DFT results

According to optB86b-vdW, an antiparallel bilayer of SnSe2 sliding from AbC AcB to AbC BaC stacking (at -4% biaxial strain, sites lettered from the bottom, anions in capitals) (remark: not checked against measurements; sensitive to the choice of valence shells) has an energy of a shear domain wall (Frenkel-Kontorova model) of 0.750 eV/nm, an energy of a tensile domain wall (Frenkel-Kontorova model) of 1.275 eV/nm and a width of a tensile domain wall (Frenkel-Kontorova model) of 6.25 nm.
According to PBEsol on r²SCAN geometries, Co migration by the vacancy mechanism in TiN (Fm-3m) (on Ti's site, paired with a vacancy of Ti, rich limits set by the pure elements or spontaneous vacancies, ignoring other compounds) (remark: the same calculation in r2SCAN missed its lab check; diffusion in real samples may be far faster) has an activation energy of diffusion with equilibrium vacancies (Ti-rich) of 5.61 eV and an activation energy of diffusion with equilibrium vacancies (N-rich) of 3.07 eV.
At the ωB97M-V/SMD//B3LYP-D4 level, the transition state in the aqueous cleavage of the Si-Cl bond of Si(OSiH3)3-Cl (a cluster model of SiO2 with leftover Cl) by water (3 further explicit waters, in pure water, direct path with no adduct; at this point: Si-O forms, Si-Cl breaks and 2 H transfers) shows a Si-Cl Wiberg bond order (bond to the leaving group) of 0.68, an intrinsic atomic orbital charge on the central Si of 1.77 e, an intrinsic atomic orbital charge on the leaving Cl of -0.43 e and a Si-O Wiberg bond order (forming bond) of 0.18.
At the r²SCAN + Boltzmann transport with electron-phonon scattering level, Li2AgAl (F-43m) (remark: this method missed its lab check on Hall coefficients for a constant mean free path) shows an ordinary weak-field Hall coefficient at 295 K (negative if electron-like) of 0.911 ×10⁻¹⁰ m³/C and a phonon-limited Hall mobility at 295 K of 14 cm²/(V s).
According to r²SCAN + transition-state theory with a kT/h prefactor, a Si dangling bond (backed by two O and one Si) near the interface of SiO2 on Si(110) (1.4 Å into the amorphous SiO2 from interface 1, total charge 0, reaction: Si-H + H2O → Si-OH + H2) (remark: one path at one site in one model; not checked against measurements) has a log10 of the zero-point-corrected forward rate per second (at 125 °C) of -6.0 and a log10 of the zero-point-corrected forward rate per second (at 400 °C) of 2.0.
According to RPBE, LuNi₂Si₂ (I4/mmm, #139) has a lattice constant a of 3.9474 Å and a lattice constant c of 9.5914 Å.
According to harmonic transition-state theory on rev-vdW-DF2, the Langmuir–Hinshelwood reaction between Al(N(CH₃)₂)3* and NiCl₂* yielding Al(N(CH₃)₂)3Cl* and NiCl* on the Al/Ni-terminated NiAl(110) slab (remark: this method missed its lab check on barriers; only an estimate, as no saddle converged) has a log10 of the forward rate constant in s⁻¹ (200 °C, per site at unit coverages) of 0.9, a log10 of the forward rate constant in s⁻¹ (300 °C, per site at unit coverages) of 2.7, a log10 of the forward rate constant in s⁻¹ (400 °C, per site at unit coverages) of 4.0 and a log10 of the backward rate constant in s⁻¹ (300 °C, per site at unit coverages) of 7.2.
At the PBEsol on rescaled r²SCAN geometries level, an isolated 1.76 nm thick (11-20) slab of ruthenium (P6₃/mmc, #194) (13 ML thick) (remark: functionals differ widely on its moments) shows a largest atomic magnetic moment of 0.00 μB.
At the ωB97M-V//ωB97X-D3(BJ) level, gaseous MoO2Cl2(OH2) (name: aquadichlorodioxomolybdenum) shows a Mo 4d share of the extra electron's orbital in the fragmented anion of 60 %, a Cl 3p share of the extra electron's orbital in the fragmented anion of 18 %, a O 2p share of the extra electron's orbital in the fragmented anion of 16 %, a share of the extra electron's orbital in the fragmented anion that lies outside the free atoms' occupied shells of 5 % and a root-mean-square radius of the extra electron's orbital in the fragmented anion of 1.6 Å.
According to LAK on r²SCAN geometries, an O atom (bonded to 1 In, 1 Ga and 2 Zn; 2.61 Å from the defect) at an O vacancy (charge +2; the missing O was bonded to 1 In and 2 Ga; nearest metals In at 2.3 Å, Ga at 2.5 Å, Zn at 2.9 Å, Ga at 3.1 Å and Ga at 3.5 Å) in low-density non-crystalline InGaZnO₄ (mass density 5.53 g/cm³) (remark: such values missed their lab check; a learned potential made the glass) has a quadrupole coupling C_Q of ¹⁷O of 1.70 MHz.
According to transition-state theory on rev-vdW-DF2//r²SCAN+rVV10, MoCl5 adsorbed on a full inhibitor layer of trichloro(propyl)silane (bound by Si(nPr)Cl3 → SiC3H7* + 3 Cl*; 2.0 per nm²), less one molecule per cell, on bare Mo(110) surface (10 Pa gas pressure, 1.54 nm² cell) (remark: not checked against measurements; its electronic state is in doubt; the inhibitors move aside, over an unknown barrier; the reference layer relaxed to a lower form; with estimated vibrations) has a log10 of the equilibrium fractional coverage by the intact molecule, ignoring reactions (400 °C) of 0.0.
According to r²SCAN+rVV10, the reaction Al* + 3 F* + N2H4(g) → Al vacancy + AlF3(N2H4)(g) at a top Al atom (originally bonded to 5 F) on fivefold-coordinated site on the α-AlF₃ (01-12) surface (surface unit cell of 1.92 nm²) (remark: not checked against measurements) has an overall reaction energy per atom removed of 3.77 eV.
According to B2GP-PLYP-D3(BJ)//ωB97X-D3(BJ), the gas-phase dissociative ionization e⁻ + IrS3 → IrS2 + S⁺ + 2 e⁻ (remark: not checked against measurements) has a thermochemical threshold energy at 0 K of 14.14 eV.
At the r²SCAN-D4//ωB97X-D3(BJ) level, the gas-phase DEA reaction SnF₂Cl + e⁻ → SnF₂⁻ + Cl (remark: not checked against measurements) shows a thermochemical threshold energy at 0 K of 0.62 eV.
At the r²SCAN+rVV10//rev-vdW-DF2 level, the reaction Co(CH3CH(CH2)NC(CH3)NCH(CH3)CH3)(iPr-amd)* → Co(iPr-amd)* + CH3CH(CH2)NC(CH3)NCH(CH3)CH3* on Al/Co-terminated CoAl(110) (iPr-amd: N,N'-diisopropylacetamidinate) (remark: this method puts whole depositions too far uphill; the energy of spin polarization is rev-vdW-DF2's; the program warned about an electronic state; the slab's lower magnetic state isn't used) shows a reaction energy (each species adsorbed separately) of -1.24 eV.
At the transition-state theory on HSE06-D3(BJ)//r²SCAN+rVV10 level, the reaction SiH3Me → SiH2Me* + H* (SiH3Me = methylsilane) on clean Si₀.₅Ge₀.₅(100)-p(2×2) with buckled dimers (10 Pa gas pressure, 1.22 nm² cell) (remark: r2SCAN+rVV10 missed its lab check on sticking probabilities; a lower path may exist; one random arrangement of the alloy; the product can fall back, so it assumes a further step that takes 1 s) shows a log10 of the net rate per site in s⁻¹, ignoring competing reactions (150 °C) of 3.7, a log10 of the net rate per site in s⁻¹, ignoring competing reactions (250 °C) of 3.3, a log10 of the net rate per site in s⁻¹, ignoring competing reactions (350 °C) of 3.0 and a log10 of the net rate per site in s⁻¹, ignoring competing reactions (450 °C) of 2.2.